crystal	case	method	remark	result
anatase TiO<sub>2</sub> co-doped with 1 Nd and 1 Ta on Ti sites per 16 formula units	space group P1, lowest-energy configuration sampled, fully relaxed at zero pressure, a ≤ b in the parent anatase frame, single domain, strain held fixed, 0 K	r²SCAN+rVV10 with PBEsol's Born charges and ε∞	this method missed its lab check; functionals disagree on whether it's polar; seems to include a switch that may be irreversible; the cell is polar, so this may be a frozen ferroelectric's response	large-signal permittivity along b over ±1 MV/cm 78.7; polarization change ΔP along b under a field of 1 MV/cm applied in the stiffer sense 4.55 μC cm⁻²; stored energy density ∫E dP from 0 to 1 MV/cm along b, on the stiffer side of the P–E curve 2.26 J/cm³; induced polarization along b at 1 MV/cm for the field polarity with the larger response 9.22 μC cm⁻²; volumetric capacitive energy density at 1 MV cm⁻¹ along b, for the field sign giving the larger induced polarization 2.56 J/cm³
perovskite-type SrTiO<sub>3</sub> in which sodium replaces 1 of the strontium atoms and tantalum replaces 1 of the titanium atoms in 8 formula units	one quasi-random cell, stress-free, space group Cm, pseudocubic axes a ≤ b ≤ c, single domain at 0 K and fixed strain	DFT (PBEsol)	the same calculation in r2SCAN+rVV10 missed its lab check; seems to include a switch that may be irreversible; the cell is polar, so this may be a frozen ferroelectric's response; omits the quantum motion that keeps real SrTiO3 non-polar	effective k value along c over ±1 MV/cm 236; field-induced polarisation along c at 1 MV/cm, stiffer sense 8.73 μC cm⁻²; volumetric energy density stored at a c-axis bias of 1 MV/cm of the stiffer polarity 3.91 J/cm³; electric polarisation induced by a 1 MV/cm field in the more polarisable sense of the c axis 32.84 μC cm⁻²; energy storage density at 1 MV/cm in the softer direction along the c axis 7.21 J/cm³
perovskite BaZrO3 with 1 N for O and 1 F for O in 8 formula units	lowest arrangement found, stress-free, space group Pmm2, pseudocubic axes a ≤ b ≤ c, single domain at 0 K and fixed strain	r²SCAN+rVV10 with PBEsol's Born charges and ε∞	not checked against measurements; its symmetry isn't settled	effective k value along c over ±1 MV/cm 48.0; c-axis induced polarization at E = 1 MV/cm 4.16 μC cm⁻²; dielectric energy density at an applied field of 1 MV/cm in the c direction 2.07 J/cm³
rutile-structured TiO<sub>2</sub> with Ti-site co-substitution of 1 Zn and 2 Sb per 16-f.u. supercell	lowest-energy ordering found, stress-free lattice, symmetry P1, ideal rutile axes chosen so that a ≤ b, single domain, mechanically clamped response at 0 K	DFT (PBEsol)	the same calculation in r2SCAN+rVV10 missed its lab check; the rutile cell can't hold a distortion that may lower it; functionals disagree on whether it's polar; the cell is polar, so this may be a frozen ferroelectric's response; undoped rutile TiO2 comes out much too soft	effective k value along c over ±1 MV/cm 294; field-induced polarisation along c at 1 MV/cm, stiffer sense 24.93 μC cm⁻²; volumetric energy density stored at a c-axis bias of 1 MV/cm of the stiffer polarity 7.68 J/cm³; electric polarisation induced by a 1 MV/cm field in the more polarisable sense of the c axis 26.95 μC cm⁻²; energy storage density at 1 MV/cm in the softer direction along the c axis 8.97 J/cm³
Pb-alloyed RP Sr<sub>4</sub>Ti<sub>3</sub>O<sub>10</sub> (2 Sr → Pb per 2 f.u.)	lowest-energy configuration found, zero stress, SG P-1, ideal RP axes a ≤ b, single-domain, 0 K, strain held fixed	DFT (LDA)	the same calculation in r2SCAN+rVV10 missed its lab check; functionals disagree on whether it's polar	effective k value along a over ±1 MV/cm 139; a-axis polarisation induced by a field of 1 MV/cm 12.22 μC cm⁻²; a-axis stored energy density U at 1 MV/cm 5.33 J/cm³
(110) superlattice composed of the perovskites BaTiO<sub>3</sub> and CaTiO<sub>3</sub>	1 and 1 cation planes in turn, stress-free, space group Amm2, pseudocubic axes a ≤ b, single domain at 0 K and fixed strain	DFT (LDA)	the same calculation in r2SCAN+rVV10 missed its lab check; functionals give different forms of the perovskite cell; the cell is polar, so this may be a frozen ferroelectric's response	out-of-plane dielectric constant between fields of ±1 MV/cm 36.7; polarization induced by 1 MV/cm normal to the layers, in the stiffer sense 3.10 μC cm⁻²; W<sub>st</sub> at 1 MV/cm out of plane, in the stiffer sense 1.54 J/cm³; ΔP at 1 MV/cm normal to the layers, softer sense 3.23 μC cm⁻²; U at 1 MV/cm along the stacking direction, softer polarity 1.63 J/cm³
CaTiO<sub>3</sub> perovskite with 1 Ca→K and 1 Ti→Nb substitutions per 8 formula units	single stress-free SQS, space group P1, pseudocubic axes a ≤ b ≤ c, single-domain response at 0 K and constant strain	DFT (PBEsol)	the same calculation in r2SCAN+rVV10 missed its lab check; the perovskite cell's tilts and polarity may come from its cation order; the cell is polar, so this may be a frozen ferroelectric's response; r2SCAN+rVV10 overestimates undoped CaTiO3's permittivity	effective k value along a over ±1 MV/cm 184; induced polarization P<sub>ind</sub> (1 MV/cm, E ∥ a, stiffer sense) 11.88 μC cm⁻²; ESD at 1 MV/cm along a (stiffer bias polarity) 4.91 J/cm³; change in a-axis polarization from 0 to 1 MV/cm for the field polarity with the larger response 20.45 μC cm⁻²; energy storage density at 1 MV/cm along the a axis, in the softer sense 7.70 J/cm³
perovskite SrTiO3 with 4 Pb for Sr in 8 formula units	one quasi-random cell, stress-free, space group P42mc, pseudocubic axes a ≤ b ≤ c, single domain at 0 K and fixed strain	DFT (LDA)	the same calculation in r2SCAN+rVV10 missed its lab check; the cell is polar, so this may be a frozen ferroelectric's response; omits the quantum motion that keeps real SrTiO3 non-polar	large-signal permittivity along b over ±1 MV/cm 247; P(1 MV/cm) − P(0) along b 21.80 μC cm⁻²; dielectric energy density at an applied field of 1 MV/cm in the b direction 10.20 J/cm³